First-principles data

With TPSS, we obtain for Ta2WMo2C5 (P3m1) (+3% biaxial strain in the (0001) plane) an electronic DOS in a window of about ±0.2 eV centered on the Fermi energy of 0.418 states/eV per atom.

With PBE, we obtain for a sheet of TaNbMo2Se8 (-0.75% uniaxial strain in its plane, at right angles to a shortest lattice vector) an a-axis length of 6.821 Å, a unit-cell edge length b of 11.72 Å, an avg. NN distance rNN of 2.564 Å, a thickness excluding van der Waals radii of 3.372 Å, a minimum first-shell coordination distance d_min of Se of 2.557 Å and a d_max from Se to its first coordination shell of 2.604 Å.

Calculations on ordered Zr₀.₂₅Hf₀.₇₅O₂ (#21) ((010) biaxial strain, ε = -1%) with PBEsol yield an a-axis length of 5.572 Å, a unit-cell edge length b of 10.65 Å, a c-axis length of 5.572 Å, a crystal density of 7.579 g/cc, an avg. NN distance rNN of 2.037 Å and a minimum first-shell coordination distance d_min of O of 2.034 Å.

Calculations on LiNb₂VO₈ (#59) with PBE+U yield a calculated band gap on the k-point mesh, which may exceed the true gap (0 if below 0.1 eV) of 2.20 eV.

Calculations on InGa3Se3S (P3m1) (+2% biaxial strain in the (0001) plane) with vdW-DF-cx yield an energy relative to the unstrained structure of 5.712 meV atom⁻¹ and an average in-plane stress (tensile positive) of 1.792 GPa.

With PBEsol, we obtain for beta-silicon nitride a directionally averaged hole effective mass (harmonic mean) of 1.015 m_e.

With r2SCAN, we obtain for Ti₃SiO₈ (#12) a directionally averaged hole effective mass (harmonic mean) of 2.075 m_e.

Calculations on NbAl₂ (#139) with PBEsol yield a softest optical mode frequency at q = 0 (negative if unstable) of 227.9 1/cm.

With PBEsol, we obtain for Mn₅Se₈ (#12) an average volume per atom of 17.8 Å3/atom.

Calculations on ordered Cd₀.₇₅Zn₀.₂₅Se₀.₅Te₀.₅ (#8) (-3% [001] uniaxial strain, lateral dimensions fixed) with PBE yield a directionally averaged hole effective mass (harmonic mean) of 0.210 m_e, an energy relative to the unstrained structure of 6.570 meV atom⁻¹ and a tension-positive uniaxial stress of -2.082 GPa.

Calculations on ordered Sn₀.₅Ge₀.₅S₀.₂₅Se₁.₇₅ (#8) with vdW-DF-cx yield an E_f of -0.30 eV/atom.

Calculations on Ti₂CN (#8) with PBE yield an electronic DOS in a window of about ±0.4 eV centered on the Fermi energy of 0.307 states/eV per atom.

With SevenNet-l3i5 (machine-learned potential), we obtain for IrNiCu₂ (#99) a G_Hill of 56.72 GPa, an E_VRH of 150.9 GPa, an elastic stiffness c11 of 260.6 GPa, an elastic stiffness c12 of 85.44 GPa, an elastic stiffness c13 of 126.4 GPa and an elastic stiffness c33 of 159.9 GPa.

Calculations on InAl₂BP₄ (#156) (ε_[0001] = +1.5%, uniaxial) with optB88-vdW (remark: doubtful: the gap is so narrow that the bands may be crossed or inverted) yield a calculated direct gap Eg,dir of 0.102 eV.

Calculations on Cd₂HgS₃ (#119) with LAK yield a calculated band gap of 1.05 eV.

Calculations on Mo3ReS8 (P-6m2) with LDA (VWN) yield an electronic DOS in a window of about ±0.4 eV centered on the Fermi energy of 0.257 states/eV per atom.